Crystal; System; Method; Remark; Result
amorphous mixed oxide of indium, gallium and zinc in the atomic proportions 1:3:6; "O atom (bonded to 1 In, 1 Ga and 1 Zn; 3.94 Å from the defect) at interstitial H (charge -1; as H on metal; nearest metals Zn at 1.7 Å, Zn at 1.9 Å, Zn at 2.0 Å, Zn at 3.1 Å and Zn at 3.4 Å)"; DFT (r2SCAN); "such values missed their lab check; a learned potential made the glass; usually not the lowest form at this charge; includes a lasting rearrangement of the glass"; "C_Q(¹⁷O) 4.51 MHz; η (EFG) 0.87"
amorphous mixed oxide of indium, gallium and zinc in the atomic proportions 1:4:1; O atom (bonded to 2 In and 1 Ga at 1.82 to 2.48 Å), defect-free, melt-quenched sample 7; r2SCAN with semicore states; "such values missed their lab check; a learned potential made the glass; the sign means little, as η is near 1"; C_Q(¹⁷O) 4.74 MHz
amorphous In-Ga-Zn oxide (In:Ga:Zn = 1:1:2); "O atom (bonded to 2 In and 1 Ga; 3.97 Å from the defect) at interstitial H (charge +1; as a hydroxyl; nearest metals Zn at 2.3 Å, Zn at 2.4 Å, Ga at 2.8 Å, Zn at 3.1 Å and Ga at 3.2 Å)"; DFT (r2SCAN); "such values missed their lab check; a learned potential made the glass"; "C_Q(¹⁷O) 5.13 MHz; η (EFG) 0.46"
amorphous mixed oxide of indium, gallium and zinc in the atomic proportions 1:3:2; "O atom (bonded to 3 Ga; 2.72 Å from the defect) at an O vacancy holding two H (charge +2; as one H on metal and a hydroxyl; the missing O was bonded to 1 Ga and 3 Zn; nearest metals Zn at 1.8 Å, Zn at 1.9 Å, Ga at 2.2 Å, Zn at 2.9 Å and Ga at 3.3 Å)"; DFT (r2SCAN); "such values missed their lab check; a learned potential made the glass"; "C_Q(¹⁷O) 4.36 MHz; η (EFG) 0.78"
amorphous InGaO_x (In/Ga = 1/5); "O atom (bonded to 1 In and 2 Ga; 3.94 Å from the defect) at an O vacancy holding one H (charge +1; as H on metal; the missing O was bonded to 1 In and 2 Ga; nearest metals Ga at 1.7 Å, In at 2.1 Å, Ga at 2.3 Å, Ga at 3.2 Å and Ga at 3.4 Å)"; LAK on r2SCAN geometries; "such values missed their lab check; a learned potential made the glass; the sign means little, as η is near 1"; C_Q(¹⁷O) -4.53 MHz
amorphous InZnO_x (In/Zn = 2/1); "O atom (bonded to 3 In and 1 Zn; 2.80 Å from the defect) at interstitial H (charge +1; as a hydroxyl; nearest metals Zn at 2.4 Å, Zn at 2.5 Å, Zn at 2.5 Å, In at 2.8 Å and Zn at 2.9 Å)"; DFT (r2SCAN); "such values missed their lab check; a learned potential made the glass; the sign means little, as η is near 1"; "C_Q(¹⁷O) -2.84 MHz; η (EFG) 0.91"
amorphous mixed oxide of indium, gallium and zinc in the atomic proportions 2:1:1; "O atom (bonded to 1 In, 1 Ga and 2 Zn; 3.30 Å from the defect) at interstitial H (charge +1; as a hydroxyl; nearest metals Ga at 2.3 Å, In at 2.6 Å, In at 2.8 Å, Ga at 3.1 Å and In at 3.2 Å)"; LAK on r2SCAN geometries; "such values missed their lab check; a learned potential made the glass; includes a lasting rearrangement of the glass; the sign means little, as η is near 1"; C_Q(¹⁷O) -4.04 MHz
amorphous InZnO_x (In/Zn = 5/1); "O atom (bonded to 3 In and 1 Zn; 3.87 Å from the defect) at an O vacancy (charge +2; the missing O was bonded to 2 In and 1 Zn; nearest metals Zn at 2.1 Å, In at 2.5 Å, In at 2.5 Å, Zn at 2.6 Å and In at 3.4 Å)"; DFT (r2SCAN); "such values missed their lab check; a learned potential made the glass"; "C_Q(¹⁷O) 3.70 MHz; η (EFG) 0.16"
Ga₂O₃ (amorphous); "O atom (bonded to 3 Ga; 3.08 Å from the defect) at an O vacancy (charge +2; the missing O was bonded to 3 Ga; nearest metals Ga at 1.7 Å, Ga at 2.0 Å, Ga at 2.8 Å, Ga at 3.3 Å and Ga at 3.3 Å)"; HSE06 on r2SCAN geometries; "such values missed their lab check; a learned potential made the glass; includes a lasting rearrangement of the glass"; C_Q(¹⁷O) 6.34 MHz
amorphous InZnO_x (In/Zn = 1/5); O atom (bonded to 2 In and 2 Zn at 1.90 to 2.28 Å), defect-free, melt-quenched sample 3; LAK on r2SCAN geometries; "such values missed their lab check; a learned potential made the glass"; C_Q(¹⁷O) -2.60 MHz
amorphous In-Ga-Zn oxide (In:Ga:Zn = 3:1:1); "O atom (bonded to 3 In; 3.62 Å from the defect) at interstitial H (charge +1; as a hydroxyl; nearest metals In at 2.4 Å, Zn at 2.5 Å, Zn at 2.6 Å, In at 2.6 Å and In at 2.6 Å)"; HSE06 on r2SCAN geometries; "such values missed their lab check; a learned potential made the glass"; C_Q(¹⁷O) 3.77 MHz
amorphous GaZnO_x (Ga/Zn = 1/5); "O atom (of a hydroxyl; neighbours Zn at 2.01 Å (which has 4 O), Zn at 2.06 Å (4 O), Zn at 2.10 Å (4 O); H at 0.968 Å; 0.97 Å from the defect) at interstitial H (charge +1; as a hydroxyl; nearest metals Zn at 2.6 Å, Zn at 2.6 Å, Zn at 2.7 Å, Zn at 3.1 Å and Ga at 3.4 Å)"; DFT (r2SCAN); "such values missed their lab check; a learned potential made the glass; includes a lasting rearrangement of the glass"; "C_Q(¹⁷O) -6.38 MHz; η (EFG) 0.24"